Calculated properties

We ran HSE06 hybrid DFT on a hexagonal Sn2V(11-20) slab (P6422) (film thickness 11.3 Å) (remark: doubtful: it includes the strain energy of another functional's geometry) and found that its surface energy is 0.35 J/m2. When a neutral B interstitial in MgRh3B (Pm-3m) (35-atom cell, from the pure elements) is calculated with PET-MAD-S 1.6 (machine-learned potential), the formation energy is -0.84 eV. When a gallium-on-silicon substitution (Ga_Si) in hexagonal Pd3Pt3Ge2Si (P-6) (dopant: Ga, 16.7%) is calculated with DFT (PBEsol), the density of states within about 0.4 eV of the Fermi level is 0.225 states/eV per atom. When the (100) surface of PtCu2Al (I-4m2) (7.5 Å film) is calculated with HSE06 hybrid DFT, the calculated band gap is 0.00 eV. We ran DFT-LDA on Cl substituting for S (site 4 of 4) in RbIn5S8 (C2/m) (1 in 16) (remark: doubtful: it includes the strain energy of another functional's geometry) and found that its substitution energy is -0.18 eV. We ran HSE06 hybrid DFT on a neutral missing platinum atom (v_Pt) in hexagonal BiPtLa (P63mc) (periodic cell with 54 atoms) (remark: doubtful) and found that its density of states within about 0.4 eV of the Fermi level is 0.273 states/eV per atom. We ran r2SCAN meta-GGA on a tetragonal Co2YSi2(100) slab (I4/mmm) (film thickness 3.8 Å) and found that its surface energy is 2.28 J/m2. We ran DFT (PBEsol) on the neutral lithium interstitial (Li_i) in orthorhombic BSF (Amm2) (vs. pure elements, 24 atoms/cell) (remark: doubtful: it includes the strain energy of another functional's geometry) and found that its formation energy is -0.59 eV. When an erbium-on-tungsten substitution (Er_W) in hexagonal WSi2 (1 out of 9) is calculated with DFT (PBEsol), the substitution energy is 0.56 eV. When a thin film exposing the (100) face of AlZr2Si2 (thickness t ≈ 8 Å (ordered-cell indices), In substitution at the outermost Al sites) is calculated with DFT (PBEsol), the work function is 4.25 eV. We ran DFT (PBEsol) on a thin film exposing the (100) face of SnAuBa (with a thickness of about 10 Å, orientation given in the ordered crystal's own axes) and found that its work function is 3.12 eV. When tetragonal CuDySb2 (P4/nmm) is calculated with SevenNet-l3i5 (machine-learned potential), the formation energy is -0.62 eV/atom. We ran HSE06 hybrid DFT on a vanadium-on-lead substitution (site 2 of 2) in rhombohedral Pb2NiPtO6 (R3) (1 out of 6) (remark: not the ground state) and found that its density of states within about 0.4 eV of the Fermi level is 0.024 states/eV per atom, its spin polarisation near the Fermi level is -43.99 %, its net spin moment of the cell is 5 μB and its largest spin moment on one atom is 1.748 μB. When tetragonal PtV8 (I4/mmm) is calculated with MEAM (force field), the elastic constant C44 is 65.77 GPa, the Poisson's ratio (Hill average) is 0.338, the longitudinal speed of sound in a polycrystal is 5.583 km/s, the transverse speed of sound in a polycrystal is 2.760 km/s and the elastic Debye temperature is 382.6 K. When Sc2InGa4AlAs8 (Pm) is calculated with SCAN (remark: doubtful: it includes the strain energy of another functional's geometry), the energy of mixing from In3Ga4AlAs8 and Sc3Ga4AlAs8 in the Pm structure is 6.476 meV/atom. When Ag2Sc2CdInAl2 (Cmmm) is calculated with DFT (PBEsol), the density of states within about 0.4 eV of the Fermi level is 0.620 states/eV per atom and the energy of mixing from AgScInAl and AgScCdAl in the Pmmm structure is 1.300 meV/atom.